Computed values

Calculations on the initial uptake of bis(ethylbenzene)molybdenum after the inhibitor (dimethylamino)trimethylsilane (100 Pa; a full layer wherever it stays) on bare Mo(110) versus amorphous Si3N4 with 4.3 NH2 and 4.3 NH per nm² (precursor at 10 Pa) with transition-state theory on rev-vdW-DF2//r2SCAN+rVV10 (no better than guessing on published processes) (remark: this method missed its lab check on sticking probabilities; first steps on ideal surfaces, not a film's selectivity; one patch of a glass that a learned potential made; the slab has a lower form; this approach missed its lab check on selectivity; uptake on Mo(110) is rough; uptake on Si3N4 is rough) yield a log10 of the uptake selectivity for Mo(110) over Si3N4 (ratio of rates) at 150 °C of 7.7, a log10 of the uptake selectivity for Mo(110) over Si3N4 (ratio of rates) at 250 °C of 6.3 and a log10 of the uptake selectivity for Mo(110) over Si3N4 (ratio of rates) at 350 °C of 5.5.